Simulation summary

When AuZr5N3 (P4/mmm) is calculated with PBE, the mass density is 8.45 g/cm³, the formation energy ΔEcp relative to the most competing phases is 7 meV per atom, the crystal binding energy relative to isolated atoms is 6.84 eV/atom and the DOS at the Fermi level is 0.44 per eV per atom. We ran r2SCAN+rVV10 on TiZnAg2O4 (C2/m) and found that its mass density is 6.59 g/cm³, its formation energy ΔEcp relative to the most competing phases is 3 meV per atom and its crystal binding energy relative to isolated atoms is 4.79 eV/atom. We ran r2SCAN on AlRu2Ge2 (P4/mmm) and found that its mass density is 8.38 g/cm³, its formation energy ΔEcp relative to the most competing phases is 33 meV per atom, its crystal binding energy relative to isolated atoms is 5.23 eV/atom and its DOS at the Fermi level is 0.35 per eV per atom. We ran r2SCAN on PdMg4O6 (C2/m) and found that its mass density is 4.41 g/cm³, its formation energy ΔEcp relative to the most competing phases is 20 meV per atom and its crystal binding energy relative to isolated atoms is 4.86 eV/atom. When CdCaLi4O4 (P2/m) is calculated with r2SCAN, the mass density is 3.97 g/cm³, the formation energy ΔEcp relative to the most competing phases is 14 meV per atom and the crystal binding energy relative to isolated atoms is 4.16 eV/atom. When spinel trinickel tetrasulfide is calculated with PBE, the mass density is 4.78 g/cm³, the formation energy ΔEcp relative to the most competing phases is -66 meV per atom, the crystal binding energy relative to isolated atoms is 4.17 eV/atom and the DOS at the Fermi level is 0.65 per eV per atom. In the lab, Ni3S4 (Fd-3m) shows a density of 4.7 g/cm³. When Zn3CaC2O8 (P2_1/m) is calculated with r2SCAN, the mass density is 4.52 g/cm³, the formation energy ΔEcp relative to the most competing phases is 203 meV per atom and the crystal binding energy relative to isolated atoms is 4.87 eV/atom. When Au2PdSm (I4/mmm) is calculated with r2SCAN, the mass density is 13.89 g/cm³ and the DOS at the Fermi level is 0.421 per eV per atom. When MgAl2S4 (Fd-3m) is calculated with r2SCAN, the mass density is 2.60 g/cm³, the formation energy ΔEcp relative to the most competing phases is 19 meV per atom and the crystal binding energy relative to isolated atoms is 4.34 eV/atom. When AuPd2Hf (Pmmn) is calculated with r2SCAN, the mass density is 14.77 g/cm³, the crystal binding energy relative to isolated atoms is 5.24 eV/atom and the DOS at the Fermi level is 0.387 per eV per atom. When MgCdSiSe4 (I-4) is calculated with r2SCAN+rVV10, the mass density is 4.47 g/cm³ and the crystal binding energy relative to isolated atoms is 3.50 eV/atom. When GaPt3Te2 (P6_3/mmc) is calculated with r2SCAN, the mass density is 11.75 g/cm³, the formation energy ΔEcp relative to the most competing phases is 153 meV per atom, the crystal binding energy relative to isolated atoms is 4.42 eV/atom and the DOS at the Fermi level is 0.50 per eV per atom. When rutile stannic oxide is calculated with r2SCAN+rVV10, the mass density is 6.95 g/cm³ and the crystal binding energy relative to isolated atoms is 5.01 eV/atom. Experimentally, SnO2 (P42/mnm) has a density of 6.95 g/cm³ (cassiterite, single crystal) and a cohesive energy of 330 kcal/mol (rutile). We ran r2SCAN on Zn2P2O7 (P21/c) and found that its mass density is 4.21 g/cm³, its formation energy ΔEcp relative to the most competing phases is 6 meV per atom and its crystal binding energy relative to isolated atoms is 4.87 eV/atom. Experiment gives Zn2P2O7 (α, C2/c) a density of 4.1 g/cm³ (directly measured density). When LuRbSe2 (P6_3mc) is calculated with r2SCAN+rVV10, the mass density is 5.94 g/cm³, the formation energy ΔEcp relative to the most competing phases is 16 meV per atom and the crystal binding energy relative to isolated atoms is 4.65 eV/atom. When GaHf2 (I4/mcm) is calculated with r2SCAN+rVV10, the mass density is 12.19 g/cm³, the formation energy ΔEcp relative to the most competing phases is -12 meV per atom, the crystal binding energy relative to isolated atoms is 5.95 eV/atom and the DOS at the Fermi level is 0.81 per eV per atom.